Simulation summary

DFT (PBEsol) predicts that the Se_S defect (site 1 of 3) in Li₂B₂S₅ (Cmcm) (1 in 30) has a theoretical widest DOS gap near the Fermi level E_F of 2.233 eV and a theoretical E_LUMO − E_HOMO of 2.233 eV.
r2SCAN meta-GGA gives the Al_Zn defect (site 1 of 2) in ordered Mg₀.₂Zn₀.₈O (Immm) (1 in 20) a cell length a of 3.019 Å, a lattice constant b of 4.252 Å, a lattice constant c of 15.09 Å, an average nearest-neighbor distance at the 6-coordinate dopant site of 1.958 Å and a volume change per atom of 0.488 %.
HSE06 hybrid DFT gives a MgPt₅Al₂(100) slab (I4/mmm) (4.0 Å film) a near-Fermi-level density of states (DOS, window half-width ≈ 0.2 eV) of 0.322 states/eV per atom.
DFT (PBEsol) gives the (100) surface of MgTiO3 (P-1) (20.1 Å film) a specific surface energy of 0.8 J m⁻².
r2SCAN meta-GGA predicts that TiMo2 (P-3m1) has a formation energy of -0.1 eV atom⁻¹.
PET-OMat-S (machine-learned potential) predicts that CoB (Cmcm) has a VRH shear modulus G of 139.6 GPa, a VRH-averaged elastic modulus E of 360.3 GPa, a Poisson's ratio (Hill) of 0.291, a polycrystalline longitudinal elastic wave velocity v_l of 7.991 km s⁻¹, an isotropic aggregate V_S of 4.340 km s⁻¹ and a θ_D^el of 726.4 K. As measured, CoB (Pnma) has a Debye temperature of 696 K (calorimetric, low-temperature specific heat).
r2SCAN meta-GGA predicts that a (110)-cut slab of HfPtNiIn (about 9 Å thick, with Sn for the outermost In) has a vacuum work function of 4.3 eV.
SevenNet-l3i5 (machine-learned potential) gives Mo substituting for Ti (site 1 of 2) in Ti4SnC2Se (P-6m2) (1 in 16) a ΔE_sub of 1.7 eV.
optB88-vdW gives InAl₅Te₃Se₃ (Cm) a theoretical band-gap energy of 1.7 eV.
r2SCAN meta-GGA gives the neutral Zr_Ru defect (site 1 of 3) in Zr₄Ru₅Ga (P4/mmm) (40-atom cell, from the pure elements) a ΔE_f of 3.2 eV.
HSE06 hybrid DFT predicts that a neutral Mg-on-Zr antisite in MgZrPdAg (F-43m) (32-atom cell) has a near-Fermi-level density of states (DOS, window half-width ≈ 0.4 eV) of 0.522 states/eV per atom.
DFT (PBEsol) gives the neutral Au_Ni defect in NiAu₄Cu₂ (I4/mmm) (28-atom cell) a near-Fermi-level density of states (DOS, window half-width ≈ 0.4 eV) of 0.411 states/eV per atom.